Computed values

| Crystal | Symmetry | Case | Theory | Result | measured |
|---|---|---|---|---|---|
| Th2Zn17-type Gd<sub>2</sub>Co<sub>17</sub> | - | - | r2SCAN meta-GGA | density 9.10 g/cm^3; energy above the lowest-energy combination of other phases -20 meV per atom; E<sub>coh</sub> 4.71 eV/atom; DOS at E<sub>F</sub> 0.86 per eV per atom | density = 8.881 g/cm³ (Th2Zn17 type, X-ray density) |
| NiAs-type chromium monotelluride | No. 194 | - | r2SCAN+rVV10 | density 6.38 g/cm^3; energy above the lowest-energy combination of other phases 35 meV per atom; E<sub>coh</sub> 3.49 eV/atom; DOS at E<sub>F</sub> 0.37 per eV per atom | - |
| LiLaEuTe3 | Cmcm | - | GGA-PBE | density 5.76 g/cm^3; energy above the lowest-energy combination of other phases 47 meV per atom; E<sub>coh</sub> 3.96 eV/atom | - |
| Ta<sub>2</sub>Se<sub>3</sub> | No. 11 | - | r2SCAN meta-GGA | density 9.78 g/cm^3; energy above the lowest-energy combination of other phases 19 meV per atom; E<sub>coh</sub> 5.55 eV/atom; DOS at E<sub>F</sub> 0.38 per eV per atom | density = 10.04 g/cm³ (Mo2S3 type, X-ray density, X-ray diffraction) |
| Li<sub>4</sub>CaBi<sub>2</sub> | No. 166 | - | GGA-PBE | density 4.93 g/cm^3; energy above the lowest-energy combination of other phases 13 meV per atom; E<sub>coh</sub> 2.57 eV/atom | - |
| (SeOCl<sub>2</sub>)(BrCl)<sub>2</sub> | No. 1 | - | optB86b-vdW | density 2.83 g/cm^3; energy above the lowest-energy combination of other phases 61 meV per atom | - |
| TbMg<sub>7</sub> | No. 166 | spin-restricted | GGA-PBE | density 2.84 g/cm^3; DOS at E<sub>F</sub> 0.47 per eV per atom | - |
| ScAlSi | Cmcm | - | r2SCAN meta-GGA | density 3.22 g/cm^3; energy above the lowest-energy combination of other phases 11 meV per atom; E<sub>coh</sub> 4.71 eV/atom; DOS at E<sub>F</sub> 0.30 per eV per atom | - |
| BaAl(BO3)F2 | P-62c | - | r2SCAN meta-GGA | density 4.47 g/cm^3; energy above the lowest-energy combination of other phases -22 meV per atom; E<sub>coh</sub> 6.21 eV/atom | - |
| Cs<sub>3</sub>Fe<sub>2</sub>Cl<sub>9</sub> | No. 164 | - | r2SCAN+rVV10 | density 3.62 g/cm^3; energy above the lowest-energy combination of other phases 27 meV per atom; E<sub>coh</sub> 3.47 eV/atom | - |
| Rb<sub>2</sub>LiFeF<sub>6</sub> | No. 123 | - | r2SCAN+U | density 3.95 g/cm^3; energy above the lowest-energy combination of other phases 82 meV per atom | - |
| potassium orthovanadate | No. 121 | - | r2SCAN meta-GGA | density 2.40 g/cm^3; energy above the lowest-energy combination of other phases 71 meV per atom; E<sub>coh</sub> 4.62 eV/atom | - |
| ZrGeSb | No. 129 | - | GGA-PBE | density 7.39 g/cm^3; energy above the lowest-energy combination of other phases -13 meV per atom; E<sub>coh</sub> 4.81 eV/atom; DOS at E<sub>F</sub> 0.34 per eV per atom | - |
| CoFe2SiO6 | R3 | - | r2SCAN+U | density 5.18 g/cm^3; energy above the lowest-energy combination of other phases 116 meV per atom | - |
| BPN<sub>2</sub>F<sub>2</sub> | No. 113 | - | optB86b-vdW | density 3.10 g/cm^3; energy above the lowest-energy combination of other phases 205 meV per atom | - |
| betaII-lithium orthovanadate | - | - | GGA-PBE | density 2.59 g/cm^3; E<sub>coh</sub> 5.23 eV/atom | - |